{"formula": "PuSrNaCl6", "sg": "P-31c, No. 163", "xc": "r2SCAN+rVV10", "closest Pu–Cl contact distance [Å]": 2.72, "closest Na–Cl contact distance [Å]": 2.76, "closest Sr–Cl contact distance [Å]": 2.90}
{"formula": "RuMgY2", "sg": "P4/mmm, No. 123", "xc": "r²SCAN", "mean imaginary part of the interband dielectric function from 800 to 2500 nm": 28}
{"formula": "Ag3LaP2S8", "sg": "C2/c, No. 15", "xc": "r²SCAN", "compression modulus [GPa]": 38}
{"formula": "Pt5Co", "sg": "C2/m, No. 12", "xc": "r²SCAN", "shear modulus μ [GPa]": 90.1, "Young's modulus [GPa]": 241, "ν": 0.34, "calculated density [g cm⁻³]": 19.3, "bulk modulus of elasticity [GPa]": 249, "Ranganathan–Ostoja-Starzewski anisotropy index": 0.35}